compound, space group, theory, formation energy [eV atom⁻¹]
monoclinic VNb5, C2/m, PET-OMAD-S (machine-learned potential), 0.03